rev-vdW-DF2 on r²SCAN+rVV10 geometries predicts that one CH4 molecule in OSG network (SiCOH) of composition Si<sub>30</sub>C<sub>10</sub>O<sub>55</sub>H<sub>30</sub> with a third as many CH3 groups as silicon atoms (in the limiting constriction of one cell, whose centre lies 1.69 Å from the nearest atom of the undistorted network, shortest contact 1.99 Å for H···H) (remark: not checked against measurements; the glass is a bond-switching model; a lower path may be missing) has a barrier to permeation (highest point of the easiest path through the glass, relative to the free gas) of 0.65 eV and a barrier to diffusion (highest point of the easiest path through the glass, relative to the lowest site) of 1.00 eV.

rev-vdW-DF2 on r²SCAN+rVV10 geometries predicts that one NO molecule in SiO<sub>2</sub> in non-crystalline form (at one supercell's bottleneck, ringed by 9 Si and 9 O atoms and centred 2.7 Å from the nearest atom of the empty host, with a closest N–O contact of 2.57 Å) (remark: not checked against measurements; a learned potential made the glass; the search can miss sites where the gas takes an electron or reacts) has a barrier to permeation (highest point of the easiest path through the glass, relative to the free gas) of -0.01 eV and a barrier to diffusion (highest point of the easiest path through the glass, relative to the lowest site) of 0.25 eV.

PBE0-D3(BJ) on r²SCAN+rVV10 geometries predicts that one N2 molecule in hydrogenated amorphous silicon carbide (SiC:H) with 42% H (modelled as Si40C44H60) (at one cell's bottleneck, in a ring of 12 Si and 12 C atoms, centred 1.37 Å from the nearest atom of the undisturbed glass, closest contact N to H 2.19 Å) (remark: not checked against measurements; the glass is a bond-switching model) has a barrier to permeation (highest point of the easiest path through the glass, relative to the free gas) of 2.04 eV and a barrier to diffusion (highest point of the easiest path through the glass, relative to the lowest site) of 1.73 eV.

rev-vdW-DF2 on r²SCAN+rVV10 geometries gives one CO molecule in amorphous organosilicate dielectric (SiCOH) averaging 0.67 methyl groups per silicon atom (simulated as Si<sub>27</sub>C<sub>18</sub>O<sub>45</sub>H<sub>54</sub>) (bottleneck of one cell, d(center–nearest atom) = 1.38 Å in the unperturbed host, guest–host d<sub>min</sub> = 2.39 Å for O···H) (remark: not checked against measurements; the glass is a bond-switching model; one of the path's saddles is unconfirmed, so the barrier may be too low) a barrier to permeation (highest point of the easiest path through the glass, relative to the free gas) of 0.27 eV and a barrier to diffusion (highest point of the easiest path through the glass, relative to the lowest site) of 0.52 eV.

PBE0-D3(BJ) on r²SCAN+rVV10 geometries gives one triplet O2 molecule in BPSG dielectric containing three boron and two phosphorus atoms per 14 silicon atoms (represented by Si<sub>28</sub>B<sub>6</sub>P<sub>4</sub>O<sub>75</sub>) (at one cell's bottleneck, in a ring of 4 Si, 1 B, 2 P and 7 O atoms, centred 1.82 Å from the nearest atom of the undisturbed glass, closest contact O to O 2.43 Å) (remark: not checked against measurements; the glass is a bond-switching model; the search can miss sites where the gas takes an electron or reacts) a barrier to permeation (highest point of the easiest path through the glass, relative to the free gas) of 1.31 eV and a barrier to diffusion (highest point of the easiest path through the glass, relative to the lowest site) of 1.52 eV.

PBE0-D3(BJ) on r²SCAN+rVV10 geometries gives one CH4 molecule in phosphosilicate glass with one P to eight Si (modelled as Si32P4O74) (at one cell's bottleneck, centred 2.08 Å from the nearest atom of the undisturbed glass, closest contact H to O 2.08 Å) (remark: not checked against measurements; the glass is a bond-switching model) a barrier to permeation (highest point of the easiest path through the glass, relative to the free gas) of 1.12 eV and a barrier to diffusion (highest point of the easiest path through the glass, relative to the lowest site) of 1.47 eV.

r²SCAN on r²SCAN+rVV10 geometries predicts that one HF molecule in H-free a-SiO_xC_y with 9 at.% C (cell composition Si<sub>42</sub>C<sub>10</sub>O<sub>64</sub>) (at one supercell's bottleneck, ringed by 10 Si, 1 C and 9 O atoms and centred 2.41 Å from the nearest atom of the empty host, with a closest H–O contact of 1.63 Å) (remark: not checked against measurements; the glass is a bond-switching model; for the intact gas, which may also react with the glass; one of the path's saddles is unconfirmed, so the barrier may be too low) has a barrier to permeation (highest point of the easiest path through the glass, relative to the free gas) of -0.07 eV and a barrier to diffusion (highest point of the easiest path through the glass, relative to the lowest site) of 0.35 eV.

PBE0-D3(BJ) on r²SCAN+rVV10 geometries predicts that one HF molecule in amorphous hydrogenated silicon carbonitride (a-SiCN:H) containing 39 at.% hydrogen (Si<sub>36</sub>N<sub>22</sub>C<sub>28</sub>H<sub>54</sub> model) (remark: not checked against measurements; the glass is a bond-switching model; for the intact gas, which may also react with the glass; in some cells a lower path may be missing, or the barrier is only a lower bound for its path, or the top is approximate, as no saddle converged, or what the saddle joins is unconfirmed) has a barrier to permeation (highest point of the easiest path through the glass, relative to the free gas, median over 5 cells) of -0.10 eV and a barrier to diffusion (highest point of the easiest path through the glass, relative to the lowest site, median over 5 cells) of 0.63 eV.

r²SCAN on r²SCAN+rVV10 geometries predicts that one H2O molecule in amorphous SiOCN containing 11 atomic percent hydrogen (modeled as Si<sub>40</sub>O<sub>40</sub>N<sub>18</sub>C<sub>10</sub>H<sub>14</sub>) (remark: not checked against measurements; the glass is a bond-switching model; for the intact gas, which may also react with the glass; in some cells the top is approximate, as no saddle converged) has a barrier to permeation (highest point of the easiest path through the glass, relative to the free gas, median over 5 cells) of 0.25 eV and a barrier to diffusion (highest point of the easiest path through the glass, relative to the lowest site, median over 5 cells) of 0.85 eV.

r²SCAN+rVV10 gives one CO2 molecule in a-C:H network whose H atomic fraction is 36% (represented by C<sub>96</sub>H<sub>54</sub>) (site: one cell's bottleneck, ring: 24 C, center to nearest atom of undisturbed glass: 2.03 Å, shortest contact: O–H 1.91 Å) (remark: not checked against measurements; the glass is a bond-switching model; for the intact gas, which may also react with the glass) a barrier to permeation (highest point of the easiest path through the glass, relative to the free gas) of 0.85 eV, a barrier to diffusion (highest point of the easiest path through the glass, relative to the lowest site) of 1.36 eV and a zero-point correction to the barrier to permeation of 0.04 eV.

PBE0-D3(BJ) on r²SCAN+rVV10 geometries gives one Kr atom in a-SiN:H with 20 at.% H (Si<sub>44</sub>N<sub>62</sub>H<sub>26</sub> model) (at the migration bottleneck of one model cell, inside a ring containing 7 Si and 7 N, centre 1.42 Å from the nearest atom of the guest-free glass, minimum guest–host distance 2.19 Å (Kr–H)) (remark: not checked against measurements; the glass is a bond-switching model; bonds of the glass change) a barrier to permeation (highest point of the easiest path through the glass, relative to the free gas) of 4.39 eV and a barrier to diffusion (highest point of the easiest path through the glass, relative to the lowest site) of 4.01 eV.

r²SCAN on r²SCAN+rVV10 geometries predicts that one N2 molecule in Al<sub>2</sub>SiO<sub>5</sub> in non-crystalline form (at one supercell's bottleneck, ringed by 4 Al, 2 Si and 6 O atoms and centred 1.95 Å from the nearest atom of the empty host, with a closest N–O contact of 2.46 Å) (remark: not checked against measurements; a learned potential made the glass; bonds of the glass change) has a barrier to permeation (highest point of the easiest path through the glass, relative to the free gas) of 2.51 eV and a barrier to diffusion (highest point of the easiest path through the glass, relative to the lowest site) of 2.11 eV.

rev-vdW-DF2 on r²SCAN+rVV10 geometries gives one CO2 molecule in Si<sub>32</sub>C<sub>16</sub>O<sub>48</sub>H<sub>32</sub> supercell representing OSG (SiCOH) with one CH<sub>2</sub> bridge per three oxygen bridges (one supercell's bottleneck, ring window of 7 Si + 7 O atoms, centered 2.45 Å from the nearest atom of the guest-free host, minimum contact distance d(O–H) = 2.58 Å) (remark: not checked against measurements; the glass is a bond-switching model) a barrier to permeation (highest point of the easiest path through the glass, relative to the free gas) of 0.25 eV and a barrier to diffusion (highest point of the easiest path through the glass, relative to the lowest site) of 0.64 eV.

rev-vdW-DF2 on r²SCAN+rVV10 geometries gives one H2 molecule in amorphous SiBCN with 8% H (modelled as Si28B24N54C8H10) (at one cell's bottleneck, in a ring of 4 Si, 5 B and 9 N atoms, centred 1.78 Å from the nearest atom of the undisturbed glass, closest contact H to H 1.84 Å) (remark: not checked against measurements; the glass is a bond-switching model; for the intact gas, which may also react with the glass) a barrier to permeation (highest point of the easiest path through the glass, relative to the free gas) of 0.12 eV and a barrier to diffusion (highest point of the easiest path through the glass, relative to the lowest site) of 0.31 eV.

r²SCAN on r²SCAN+rVV10 geometries gives one He atom in Si<sub>4</sub>O<sub>5</sub>N<sub>2</sub> in non-crystalline form (at one supercell's bottleneck, ringed by 6 Si, 3 N and 3 O atoms and centred 2.04 Å from the nearest atom of the empty host, with a closest He–O contact of 2.27 Å) (remark: not checked against measurements; a learned potential made the glass) a barrier to permeation (highest point of the easiest path through the glass, relative to the free gas) of 0.38 eV and a barrier to diffusion (highest point of the easiest path through the glass, relative to the lowest site) of 0.38 eV.